Simulation summary

KCuPuBr5 (space group C2/c) by r²SCAN+rVV10 => shortest Cu–Br distance 2.42 Å, shortest Pu–Br distance 2.87 Å, shortest K–Br distance 3.23 Å